[SevenNet-l3i5 (machine-learned potential)] Pd5Al7 (space group I4mm) (remark: without LO-TO splitting): top zone-centre optical mode = 324 cm-1
[HSE] SrMg₂H₆ (space group P-31m, trigonal), under biaxial strain of -2.25% in the (11-20) plane: lattice constant a = 5.074 Å, c = 5.014 Å, density = 2.074 g/cm^3, average nearest-neighbor distance = 1.978 Å, distance from strontium to the closest atom in its first coordination shell = 2.391 Å, longest Sr–X distance (X = first-shell neighbor) = 2.404 Å
[HSE] Hf3S3Se2Te (space group P3m1) (remark: doubtful: it includes the strain energy of another functional's geometry): E_f = -1.53 eV atom⁻¹
[HSE] Na₃TaSSe₃ (space group R3m, rhombohedral): E_f = -1.14 eV atom⁻¹
[SevenNet-0+D3(BJ) (machine-learned potential)] Mg₄CdZnO₆ (space group C2/m, monoclinic): bulk modulus B0 = 151 GPa
[r²SCAN] ordered Sc₀.₅In₀.₂₅Al₀.₂₅N (space group P2/m, monoclinic): average volume per atom = 11.0 Å^3/atom
[HSE] BaZnGa2Ge (space group I-4m2) (remark: doubtful: it includes the strain energy of another functional's geometry): E_f = -0.38 eV atom⁻¹
[r2SCAN+rVV10] Na2NiPd2Se4 (space group Fmmm): average volume per atom = 21.6 Å^3/atom
[TPSS] Nb₂AgC (space group P6₃/mmc, hexagonal): average DOS within approximately ±0.2 eV of the Fermi level = 0.571 states/eV per atom
[vdW-DF3-opt1] NbVO₅ (space group Pmn2₁, orthorhombic), under biaxial strain of +2.4% in the (001) plane: E_strain = 7.630 meV per atom, average of the two in-plane principal stresses (tension taken as positive) = 3.854 GPa
[r2SCAN+SOC] Zr₃V₂NbN₆ (space group P3m1, trigonal): average DOS within approximately ±0.4 eV of the Fermi level = 0.576 states/eV per atom
[rVV10] ZnGa2SnO6 (space group P-3m1): ν_VRH = 0.274
[GGA-PBEsol] BeSe (beryllium selenide) (space group P4₂/mnm, tetragonal), under uniaxial strain of +1% in the [001] direction: E_strain = 0.651 meV per atom, axial stress under uniaxial loading (tensile positive) = 1.288 GPa
[GGA-PBEsol] Mg₂Zr₃Cu (space group P4/mmm, tetragonal): average DOS within approximately ±0.2 eV of the Fermi level = 1.055 states/eV per atom, Drude plasma energy ħω_p averaged over directions = 4.392 eV, Drude plasma frequency for light polarized in the basal plane = 5.113 eV, c-axis Drude plasma frequency = 2.362 eV, direction-averaged resistivity scaling figure of merit (ρ0λ) = 10.18 10⁻¹⁶ Ω m², bulk resistivity × MFP, basal plane = 7.579 10⁻¹⁶ Ω m²
[PET-OMAD-S (machine-learned potential)] MoPd₂Ir (space group Cmcm, orthorhombic): bulk modulus B0 = 261 GPa
[GGA-PBEsol] Al₂Se₂Te (space group I4₁md, tetragonal), -4.5% strain along [100], no Poisson relaxation: min. optical phonon freq. at Γ (imag. as negative) = 48.30 cm-1, orientationally averaged electronic relative permittivity εr,∞ = 6.635, long-wavelength index of refraction (isotropic average) = 2.576
[GGA-PBEsol] ordered In₀.₅Ga₀.₁₂₅Al₀.₃₇₅As (space group I-4m2, tetragonal): bulk modulus B0 = 63 GPa
[SCAN+rVV10] GaAl₂Sb₃ (space group P3m1, trigonal), 4 GPa: calculated lowest direct bandgap = 0.877 eV
[GGA-PBEsol] NaAgF₆ (space group R-3m, rhombohedral), 1.5 GPa: average volume per atom = 12.8 Å^3/atom
[GGA-PBEsol] CsSbO₂ (space group C2/c, monoclinic): average volume per atom = 23.3 Å^3/atom
[LDA] Tl4H2SeSBr2 (space group Pm): E_f = -0.58 eV atom⁻¹
[GGA-PBEsol] ZrCo₂P₂ (space group P-3m1, trigonal), under uniaxial strain of +3% in the [11-20] direction: calculated energy gap = 0.00 eV
[GGA-PBEsol] ordered Sr₀.₅Ca₀.₅RhGe (space group P4mm, tetragonal): bulk modulus B0 = 52 GPa
[MACE-MPA-0 (machine-learned potential)] TaNbV2N4 (space group Pmm2): average volume per atom = 10.0 Å^3/atom
[GGA-PBEsol] 2H-barium nickelate, under biaxial strain of -0.75% in the (10-10) plane: E_strain = 1.009 meV per atom, average of the two in-plane principal stresses (tension taken as positive) = -1.692 GPa
[GGA-PBEsol] Cd₂SnS₂Te (space group P3m1, trigonal) (remark: without LO-TO splitting): top zone-centre optical mode = 225 cm-1
[GGA-PBEsol] Hf4BN3 (space group Pm-3m) (remark: without LO-TO splitting): top zone-centre optical mode = 630 cm-1
[GFN1-xTB (tight binding)] GeSi₆C (space group R3m, rhombohedral), 15 GPa: average volume per atom = 17.6 Å^3/atom
[HSE06+D3] ordered InTe₀.₅Se₀.₅ (space group Cm, monoclinic): distance from indium to the closest atom in its first coordination shell = 2.682 Å, longest In–X distance (X = first-shell neighbor) = 2.865 Å
[r2SCAN+rVV10] Hf2SnS2Se4 (space group P3m1): hole eff. mass (directional harmonic avg.) = 0.292 m₀
[HSE06+D3] V₂W₂O₁₁ (space group R-3m, rhombohedral): calculated lowest direct bandgap = 1.822 eV
[MACE-MPA-0 (machine-learned potential)] HfZrMoNi (space group P4mm, tetragonal): elastic stiffness constant C44 = 43.61 GPa, ν_VRH = 0.327, aggregate compressional wave velocity VP = 4.622 km/s, transverse sound velocity vt of the polycrystalline aggregate = 2.343 km/s, Debye characteristic temperature from elastic data = 300.8 K